Simulation summary

gaseous GaH2(AsH3), name: (arsine)dihydridogallium
functional: r²SCAN-D4//ωB97X-D3(BJ)
remark: not checked against measurements
vertical ionization potential: 6.97 eV
adiabatic ionization energy: 6.12 eV
vertical electron affinity (VEA): 0.53 eV
AEA: 1.09 eV
first VDE of the corresponding monoanion: 1.44 eV

wurtzite indium mononitride in P6₃mc, Ga_In, 1 × 10²⁰ neutral defects per cubic centimeter
functional: PBEsol (partly with r²SCAN force constants) + T-matrix and Boltzmann transport
remark: the same calculation in r2SCAN missed its lab check; the host's gap nearly or wholly closes in this functional
κL (⊥ c, 300 K): 71.6 W/m-K
lattice thermal conductivity along the c axis at room temperature: 75.4 W/m-K

the gas-phase dissociative ionization e⁻ + P(tBu) → P⁺ + tBu + 2 e⁻
functional: r²SCAN-D4//ωB97X-D3(BJ)
remark: not checked against measurements
minimum energy thermochemically required for the reaction at 0 K: 12.88 eV

Al₃Sc (scandium trialuminide) in Pm-3m, suspended 0.8 nm diameter [100]-oriented nanowire, wire stoichiometry Al₉Sc₃, 12 atoms in the 1D unit cell, temperature 300 K, axial current flow
functional: PBEsol on rescaled r²SCAN geometries
remark: not checked against measurements
ballistic conductance at E − EF = -0.2 eV: 2.33 G₀
ballistic conductance at E − EF = -0.1 eV: 3.09 G₀
ballistic conductance at E − EF = +0.1 eV: 4.12 G₀
ballistic conductance at E − EF = +0.2 eV: 3.62 G₀